Calculated properties

We ran PBEsol on the (100) surface of ScPdCu (space group Cmcm) (8.5 Å film) and found that its work function is 4.22 eV.